When AuFeCs$_{2}$F$_{6}$ (P4/mmm) is calculated with r2SCAN+U, the formation energy is -2.4 eV per atom.
When KTe (P63/mmc) is calculated with PBE, the calculated least direct gap is 0.68 eV.
When Ba2CaBN3 (P4/mmm) is calculated with r2SCAN, the magnetic moment is 0.0 μB per atom.
When Cr$_{5}$Rb$_{6}$S$_{8}$ (I4mm) is calculated with r2SCAN, the formation energy is -1.1 eV per atom.
We ran r2SCANh on calcium hafnium oxide (CaHfO$_{3}$) (Imma) and found that its calculated least direct gap is 5.49 eV, its density is 6.91 g/cm³ and its energy above competing phases is 26 meV/atom.
We ran HSE06 on SrPaTaO6 (P-6c2) and found that its calculated least direct gap is 5.31 eV.
When cobalt monotelluride (CoTe) (P6$_{3}$/mmc) is calculated with PBEsol, the formation energy is -0.1 eV per atom. Experiment gives it a formation enthalpy of -37.6 kJ/mol (NiAs type, 298 K).
We ran DD-r2SCANH with spin-orbit coupling on Ca$_{3}$Sr$_{3}$P$_{4}$ (P3m1) and found that its calculated band gap is 2.8 eV.